{"formula": "gas-phase dissociative ionization e⁻ + SnMeCl → SnMe⁺ + Cl + 2 e⁻", "xc": "ωB97M-V//ωB97X-D3(BJ)", "remark": "not checked against measurements", "thermodynamic energy threshold E_thr at 0 K [eV]": 10.72}
{"formula": "O dopant on the N sublattice at the (11-20)-plane 180° domain wall in wurtzite AlN", "case": "armchair domain wall, defect charge +1, wall area per defect 107 Å², moving as a flat plane", "xc": "LDA on r²SCAN+rVV10 geometries", "remark": "not checked against measurements", "Eb of the pristine domain wall (same wall area) [eV]": 1.946}
{"formula": "Ta5As4", "sg": "I4/m", "case": "r2SCAN structure", "xc": "PBEsol + Boltzmann transport with a constant relaxation time", "remark": "the same calculation in r2SCAN missed its lab check on Hall coefficients for a constant mean free path; so anisotropic that a polycrystal's value can lie far from the mean", "weak-field ordinary Hall coefficient at 295 K with the magnetic field along the a axis [×10⁻¹⁰ m³/C]": 3.12, "ordinary weak-field Hall coefficient at 295 K with the field along the c axis (negative for electron-like carriers) [×10⁻¹⁰ m³/C]": -32.5, "ordinary Hall coefficient R0 in the weak-field limit at 295 K, averaged over directions (negative for electron-like carriers) [×10⁻¹⁰ m³/C]": -8.77}
{"formula": "CF2 adsorbed on bare In0.5Ga0.5As(110)", "case": "coverage 0.69 per nm², intact", "xc": "r²SCAN+rVV10", "remark": "the alloy is an ordered stand-in; a bond of the surface opens", "q_ads (Bader, net) [e]": -0.76, "vacuum level shift ΔE_vac due to adsorption [eV]": 0.22}
{"formula": "non-crystalline InGaZnO4 formed by cooling at 270 kelvin per picosecond", "case": "O atom (bonded to 2 In and 1 Ga; to 2 In, 1 Ga and 1 Zn without the defect; 2.14 Å from the defect) at an O vacancy holding two H (charge +2; as one H on metal and a hydroxyl; the missing O was bonded to 3 Zn; nearest metals Zn at 1.8 Å, Zn at 2.2 Å, Zn at 2.5 Å, Zn at 3.2 Å and In at 3.7 Å)", "xc": "r2SCAN", "remark": "not checked against measurements; a learned potential made the glass; without the cell's charged background, about 0.2 eV higher per unit of positive charge; with the core hole its sign may differ", "O 1s binding energy shift without final-state effects, relative to the O average in the defect-free film [eV]": 0.00, "defect-induced initial-state shift in the O 1s binding energy of the same atom [eV]": -0.35}
{"formula": "the reaction chain-C6* → CCCC* + C2* on Al/Rh-terminated RhAl(110)", "case": "chain-C6: a chain of bare carbon atoms", "xc": "rev-vdW-DF2", "remark": "this method missed its lab check", "activation energy from the adsorbed reactant [eV]": 1.77}
{"formula": "monoclinic ZrO2", "sg": "P21/c", "case": "F on O's site, in its lowest form at each charge", "xc": "DD-r²SCAN", "remark": "not checked against measurements", "relaxation volume ΔV_rel of the +1 charge state, Fermi energy at the valence band edge [Å³]": -0.5, "trace of the relaxation volume tensor for q = +1, EF at the CBM [Å³]": -0.2, "dΔE_f/dε for (001) in-plane biaxial strain (positive in tension), q = +1, εF = 0 at the VBM [meV/%]": 18, "linear coefficient of E_f(ε) for uniaxial stress in the [100] direction, ε > 0 in tension, charge state +1, εF at the VBM [meV/%]": 32}
{"formula": "amorphous Si28B24N54C8H10 cell representing SiBCN with 8 at.% H", "case": "reaction B-C + NH3 → B-NH2 + H-C of one molecule with one B-C bond, single typical site: bond length 1.55 Å, B under attack with 2 N and 1 C neighbors, departing C with 2 B and 2 Si neighbors at 99°, 111° and 118° to the bond", "xc": "r²SCAN+rVV10", "remark": "this method missed its lab check on reaction energies; the glass is a bond-switching model; this glass's gap and easiest reactions may be those of defects", "ΔE_rxn (vs. free molecule + empty glass, negative = favourable) [eV]": 0.00}
{"formula": "the gas-phase oxidative addition Ru(CO)3 + CH3OH → RuH(CH3O)(CO)3", "xc": "transition-state theory with Eckart tunneling on ωB97M-V//ωB97X-D3(BJ)", "remark": "this method missed its lab check on rates; overstated, as the saddle lies below the reactants; may be far slower at low pressure", "log10 P_rxn (per collision, T = 100 °C, high-pressure limit)": -3.9, "log10 P_rxn (per collision, T = 200 °C, high-pressure limit)": -4.2, "log10 P_rxn (per collision, T = 300 °C, high-pressure limit)": -4.4, "log10 P_rxn (per collision, T = 400 °C, high-pressure limit)": -4.5}
{"formula": "NO* on Al-terminated γ-TiAl(110)", "case": "1.37 nm² of surface per periodic cell", "xc": "rev-vdW-DF2", "remark": "not checked against measurements; at best metastable in rev-vdW-DF2; the program warned about an electronic state", "E_ads per adsorbate at 11.7 nm⁻² (average, negative = bound) [eV]": -2.65}
{"formula": "BN", "sg": "F-43m", "case": "interstitial H, charge 0, spin 1/2, about C3v symmetry, nucleus: B with 1 H at 1.31 Å and 3 N at 1.51 Å, with the most spin", "xc": "HSE06", "¹¹B nuclear quadrupole coupling eQV_zz/h [MHz]": -0.73, "quadrupolar asymmetry parameter ηQ": 0.00, "site spin magnetisation (Voronoi-cell integration) [electrons]": 0.388, "net s-electron spin within the atom's projector augmented-wave sphere [electrons]": 0.028, "Np↑ − Np↓ in the atom's PAW sphere [electrons]": 0.354}
{"formula": "SiFI3 on CsCl-structured RuSi(110), mixed Ru/Si termination", "xc": "rev-vdW-DF2", "remark": "some starts fell apart, so it may be short-lived", "shortest adsorbate-to-substrate I–Ru bond distance [Å]": 2.81, "fluorine–silicon bond length in the adsorbate [Å]": 1.60, "maximum Si–I bond distance in the adsorbate [Å]": 2.52}
{"formula": "the reaction Ru(tmm)(CO)3* → Ru(tmm)(CO)2* + CO* on Ru(0001) precovered with 1.9 tmm per nm²", "case": "1.59 nm² cell, tmm: trimethylenemethane", "xc": "r²SCAN+rVV10//rev-vdW-DF2", "remark": "the same calculation in rev-vdW-DF2 missed its lab check on clean surfaces' barriers", "activation energy from the adsorbed reactant [eV]": 0.09, "apparent activation energy relative to the gas-phase reactant [eV]": -3.70}
{"formula": "reaction 31 Ni(Me-amd)2(g) + 12 SiH4(g) → Ni31Si12(s) + 62 CH3NC(CH3)NCH2(g) + 55 H2(g)", "case": "Me-amd: N,N'-dimethylacetamidinate", "xc": "rev-vdW-DF2", "remark": "this method missed its lab check, putting depositions too far uphill", "ΔE_rxn (electronic) [eV]": 33.90, "reaction free energy ΔG(T = 200 °C, pi = 1 bar for each gas) [eV]": -25.89, "reaction free energy ΔG(T = 300 °C, pi = 1 bar for each gas) [eV]": -36.16, "reaction free energy ΔG(T = 400 °C, pi = 1 bar for each gas) [eV]": -46.55}
{"formula": "reaction Mo((CH3)3CN)* → Mo(CH3C(CH2)(CH3)N)* + H* on Mo(111)", "xc": "harmonic transition-state theory on r²SCAN+rVV10//rev-vdW-DF2", "remark": "the same calculation in rev-vdW-DF2 missed its lab check on barriers", "log10(kf/s⁻¹) at 200 °C": 5.0, "log10(kf/s⁻¹) at 300 °C": 6.3, "log10(kf/s⁻¹) at 400 °C": 7.3, "log10 kb (s⁻¹ per site, unit coverages) at 300 °C": 3.7}
{"formula": "wurtzite-structure GaN containing 16.7 at.% zinc and 16.7 at.% hafnium relative to total cations", "case": "no applied stress, one SQS realization with cell contents Ga32Zn8Hf8N48", "xc": "r2SCAN", "remark": "not checked against measurements", "unit-cell dimension a [Å]": 3.266, "cell length c [Å]": 5.228}
{"formula": "the gas-phase dissociation AlHEt⁺ → AlH + C2H5⁺", "xc": "ωB97M-V//ωB97X-D3(BJ)", "remark": "not checked against measurements", "dissociation energy (T = 0 K) [eV]": 3.20}
{"formula": "Ti + Ge system (two neutral atoms in free space)", "case": "ΔE = E_pair − ΣE_atom, lowest electronic state identified", "xc": "scalar-relativistic Hartree-Fock", "remark": "not checked against measurements", "interaction energy at a separation of 0.25 Å [eV]": 7678.1, "interaction energy at a separation of 0.3 Å [eV]": 4981.7, "interaction energy at a separation of 0.35 Å [eV]": 3420.7, "interaction energy at a separation of 0.4 Å [eV]": 2448.6, "interaction energy at a separation of 0.45 Å [eV]": 1717.2, "interaction energy at a separation of 0.5 Å [eV]": 1219.2}
{"formula": "gas-phase dissociative electron attachment e⁻ + VCp2 → VCp + Cp⁻", "xc": "ωB97M-V//ωB97X-D3(BJ)", "remark": "not checked against measurements", "thermodynamic energy threshold E_thr at 0 K [eV]": 3.34}
{"formula": "tetragonal (P42/nmc) ZrO2 with Gd on 18.8% of the cation sites and compensating vacancies on 4.69% of the O sites", "case": "stress-free, one quasi-random Zr26Gd6O61 cell", "xc": "r²SCAN+rVV10", "remark": "not checked against measurements; the tetragonal cell is distorted, and is tetragonal only on average; nearer to cubic than to tetragonal; 4f levels left out", "calculated bandgap (counting any defect levels) [eV]": 4.25}
{"formula": "gaseous SnCl4(OMe2)", "case": "name: tetrachloro(dimethyl ether)tin", "xc": "ωB97M-V//ωB97X-D3(BJ)", "Cl 3p character of the vertically ionized orbital [%]": 99, "RMS radius of the vertically ionized orbital [Å]": 1.9}
{"formula": "C2H2* dissociation to CHC* + H* at the (0001) surface of cobalt", "xc": "RPBE//rev-vdW-DF2", "activation energy from the adsorbed reactant [eV]": 1.07, "apparent activation energy relative to the gas-phase reactant [eV]": -1.01}
{"formula": "amorphous InGaZnO_x (In/Ga/Zn molar ratio 1/1/4)", "case": "Zn atom (bonded to 4 O; 2.36 Å from the defect) at an O vacancy holding two H (charge +2; as one H on metal and a hydroxyl; the missing O was bonded to 2 Ga and 1 Zn; nearest metals Ga at 1.8 Å, Zn at 1.9 Å, Ga at 2.0 Å, Ga at 3.2 Å and Ga at 3.4 Å)", "xc": "r2SCAN", "remark": "such values missed their lab check; a learned potential made the glass", "⁶⁷Zn NMR quadrupolar coupling parameter C_Q [MHz]": -15.1, "ηQ": 0.73}
{"formula": "wurtzite gallium nitride", "sg": "P6_3mc, #186", "case": "H_i–H_i center, charge 0, C3v symmetry, local vibrational mode: the highest of 3, mainly a stretch of H-H", "xc": "r2SCAN", "v = 0 → 1 transition wavenumber in this mode's one-dimensional anharmonic potential [cm^-1]": 4178, "first-overtone band position including anharmonicity [cm^-1]": 8101, "ν_anh(0→1) with D replacing both H [cm^-1]": 3008, "anharmonicity-corrected H/D isotopic wavenumber ratio": 1.389, "anharmonic frequency shift relative to the harmonic value [%]": -5.7}